First-principles data

formula	functional	remark	result
grain-boundary diffusion of Zr along the (11-21)[1-100] symmetric tilt boundary of hcp Ru	RPBE	the same calculation in r2SCAN missed its lab check	Arrhenius activation energy for diffusion along [1-100], including any point-defect formation term 2.97 eV; Arrhenius activation energy for diffusion along [11-2-6], including any point-defect formation term 2.99 eV; activation energy in the easiest direction minus the bulk value -1.46 eV; Qgb,min − Q_bulk + E_seg -1.96 eV
Mo diffusion along the Rh Σ5(001) twist GB (fcc)	r2SCAN meta-GGA	this method missed its lab check	Arrhenius activation energy for diffusion along [310], including any point-defect formation term 2.20 eV; Arrhenius activation energy for diffusion along [-130], including any point-defect formation term 2.24 eV; activation energy in the easiest direction minus the bulk value -1.73 eV; Qgb,min − Q_bulk + E_seg -1.89 eV
bulk diffusion of C in Ir	DFT (PBEsol)	the same calculation in r2SCAN missed its lab check	Q (formation + migration) 1.73 eV
diffusion of rhenium along the Σ3 (112)[1-10] symmetrical tilt grain boundary in body-centered cubic tungsten	DFT (PBEsol)	the same calculation in r2SCAN missed its lab check	Arrhenius activation energy for diffusion along [1-10], including any point-defect formation term 4.72 eV; Arrhenius activation energy for diffusion along [11-1], including any point-defect formation term 4.56 eV; activation energy in the easiest direction minus the bulk value -0.38 eV; Qgb,min − Q_bulk + E_seg -0.63 eV